DFT results

r2SCAN+U gives VP2O7 (P-1) an elastic constant (C11) of 118 GPa, an elastic constant (C12) of 39.0 GPa, an elastic constant (C13) of 14.9 GPa, an elastic constant (C22) of 112 GPa, an elastic constant (C23) of 7.9 GPa and an elastic constant (C33) of 77.3 GPa. r²SCAN gives ScCo3P2 (C2/m) an elastic constant (C11) of 387 GPa, an elastic constant (C12) of 127 GPa, an elastic constant (C13) of 144 GPa, an elastic constant (C22) of 349 GPa, an elastic constant (C23) of 141 GPa and an elastic constant (C33) of 307 GPa. r²SCAN gives Mg4IrSn (P-1) an elastic constant (C24) of 1.9 GPa, an elastic constant (C25) of -2.2 GPa, an elastic constant (C26) of 2.5 GPa, an elastic constant (C34) of 9.2 GPa, an elastic constant (C35) of -4.7 GPa and an elastic constant (C36) of 0.9 GPa. r2SCAN+rVV10 gives C12H16Cs2N12O16Zn (C2/m) (remark: elastically unstable) an elastic constant (C44) of 3.2 GPa, an elastic constant (C55) of 22.3 GPa, an elastic constant (C66) of 8.3 GPa, an elastic constant (C15) of 18.4 GPa, an elastic constant (C25) of 7.7 GPa and an elastic constant (C35) of 4.5 GPa. r²SCAN gives YCu4Ag (F-43m) an elastic constant (C11) of 176 GPa, an elastic constant (C12) of 89.6 GPa and an elastic constant (C44) of 40.8 GPa. r2SCAN+rVV10 predicts that NpSe2Br2 (C2/m) has an elastic constant (C11) of 33.8 GPa, an elastic constant (C12) of 17.2 GPa, an elastic constant (C13) of 5.4 GPa, an elastic constant (C22) of 42.9 GPa, an elastic constant (C23) of 10.1 GPa and an elastic constant (C33) of 24.2 GPa. r²SCAN predicts that BaCa5Mg6 (Cmmm) has an elastic constant (C44) of 22.8 GPa, an elastic constant (C55) of 23.1 GPa and an elastic constant (C66) of 4.9 GPa. r²SCAN predicts that Gd3MnB7 (Cmcm) has an elastic constant (C11) of 293 GPa, an elastic constant (C12) of 87.5 GPa, an elastic constant (C13) of 76.0 GPa, an elastic constant (C22) of 292 GPa, an elastic constant (C23) of 72.2 GPa and an elastic constant (C33) of 330 GPa. r²SCAN gives AgCrTiS4 (I2_12_12_1) an elastic constant (C44) of 30.6 GPa, an elastic constant (C55) of 32.3 GPa and an elastic constant (C66) of 18.6 GPa. r²SCAN gives CaNi12 (I4/mmm) an elastic constant (C11) of 298 GPa, an elastic constant (C12) of 70.3 GPa, an elastic constant (C13) of 109 GPa, an elastic constant (C33) of 302 GPa, an elastic constant (C44) of 70.9 GPa and an elastic constant (C66) of 58.4 GPa. r²SCAN gives LaMn2C2 (Fddd) an elastic constant (C11) of 199 GPa, an elastic constant (C12) of 49.9 GPa, an elastic constant (C13) of 98.4 GPa, an elastic constant (C22) of 232 GPa, an elastic constant (C23) of 47.7 GPa and an elastic constant (C33) of 223 GPa. r²SCAN predicts that Na2C3O2 (C2/c) has an elastic constant (C11) of 55.3 GPa, an elastic constant (C12) of 33.3 GPa, an elastic constant (C13) of 18.6 GPa, an elastic constant (C22) of 108 GPa, an elastic constant (C23) of 18.7 GPa and an elastic constant (C33) of 58.1 GPa. r2SCAN+U gives V9O22 (P21/m) an elastic constant (C44) of 36.6 GPa, an elastic constant (C55) of 22.6 GPa, an elastic constant (C66) of 49.1 GPa, an elastic constant (C15) of 4.0 GPa, an elastic constant (C25) of 8.0 GPa and an elastic constant (C35) of 0.2 GPa. r²SCAN gives Ti3MoRh (Cmcm) an elastic constant (C11) of 237 GPa, an elastic constant (C12) of 69.6 GPa, an elastic constant (C13) of 132 GPa, an elastic constant (C22) of 225 GPa, an elastic constant (C23) of 77.4 GPa and an elastic constant (C33) of 249 GPa. r²SCAN gives PdAgAuAl (P4mm) an elastic constant (C11) of 171 GPa, an elastic constant (C12) of 122 GPa, an elastic constant (C13) of 123 GPa, an elastic constant (C33) of 157 GPa, an elastic constant (C44) of 58.8 GPa and an elastic constant (C66) of 46.4 GPa. r2SCAN+rVV10 predicts that C10H16Cl6 (C2/c) has an elastic constant (C46) of 1.9 GPa. r2SCAN+rVV10 predicts that Ca4As3 (Pbam) has an elastic constant (C11) of 86.2 GPa, an elastic constant (C12) of 23.9 GPa, an elastic constant (C13) of 26.9 GPa, an elastic constant (C22) of 68.1 GPa, an elastic constant (C23) of 32.2 GPa and an elastic constant (C33) of 99.3 GPa. r²SCAN predicts that CeMgTl (P-62m) has an elastic constant (C11) of 87.9 GPa, an elastic constant (C12) of 25.7 GPa, an elastic constant (C13) of 33.8 GPa, an elastic constant (C33) of 94.7 GPa and an elastic constant (C44) of 48.3 GPa. r²SCAN gives delafossite EuCuO2 an elastic constant (C11) of 155 GPa, an elastic constant (C12) of 63.0 GPa, an elastic constant (C13) of 78.0 GPa, an elastic constant (C33) of 235 GPa, an elastic constant (C44) of 10.4 GPa and an elastic constant (C14) of 0.4 GPa. r²SCAN gives CaAgSb (Pnma) an elastic constant (C11) of 96.9 GPa, an elastic constant (C12) of 27.1 GPa, an elastic constant (C13) of 29.0 GPa, an elastic constant (C22) of 101 GPa, an elastic constant (C23) of 53.0 GPa and an elastic constant (C33) of 92.3 GPa. r²SCAN predicts that monoclinic Cu2SiS3 has an elastic constant (C11) of 140 GPa, an elastic constant (C12) of 62.9 GPa, an elastic constant (C13) of 51.3 GPa, an elastic constant (C22) of 141 GPa, an elastic constant (C23) of 52.2 GPa and an elastic constant (C33) of 168 GPa. r2SCAN+rVV10 gives Rb2AgRhCl6 (Fm-3m) an elastic constant (C11) of 71.4 GPa, an elastic constant (C12) of 25.5 GPa and an elastic constant (C44) of 14.0 GPa. r²SCAN gives Zr2Ir2BiSb (Pm) an elastic constant (C46) of 0.8 GPa. r²SCAN gives W3Al2Si4 (C2) an elastic constant (C44) of 150 GPa, an elastic constant (C55) of 131 GPa, an elastic constant (C66) of 172 GPa, an elastic constant (C15) of 2.1 GPa, an elastic constant (C25) of -1.5 GPa and an elastic constant (C35) of 3.3 GPa.